Simulation summary

Q: What does HSE06 ΔSCF on r2SCAN+rVV10 geometries give for a surface Al atom (bonded to 5 O; 1.5 Å below the adsorbate-free surface's top heavy atom; one of 2 alike) beside reacted WCl6 (split into Cl5OW (with O from the slab, on Al) and Cl (on Al)) on bare α-Al2O3(0001) (coverage 0.73 per nm²) (remark: its lab check passed, but had no case like this; other products may be lower)?
A: The Al 2p3/2 CLS relative to the substrate component is 0.02 eV.